compound & space group & system & functional & remark & top optical phonon [cm⁻¹] \\
\hline
monoclinic In$_2$TeS$_4$ & C2/m & -2.25% biaxial strain in (001), no Poisson relaxation & HSE06+D3 & without LO-TO splitting & 364 \\
tetragonal CrAu$_5$ & P4/mmm & - & MACE-MPA-0 (machine-learned potential) & not the ground state; without LO-TO splitting & 201 \\